First-principles data

Calculations on Al$_2$B$_4$N$_5$Sb in Cm with rev-vdW-DF2 (remark: doubtful: the cells may differ in a second way, such as a distortion that only some of them made, so their differences needn't come from the stated change) yield an energy of formation of -0.54 eV/atom.
With PBE, we obtain for a 2D sheet of InSb an energy of formation of 0.11 eV/atom.